{"compound": "Ga4Pt7La3", "space_group": "C2/m", "method": "DFT (r2SCAN)", "ε_2 at 3 eV excluding the intraband (Drude) term": 14, "ε_2 at 5 eV excluding the intraband (Drude) term": 7.6}
{"compound": "Al3Ru2Fe", "space_group": "P4/mmm", "method": "DFT (r2SCAN)", "ε_2 at 3 eV excluding the intraband (Drude) term": 11, "ε_2 at 5 eV excluding the intraband (Drude) term": 6.0}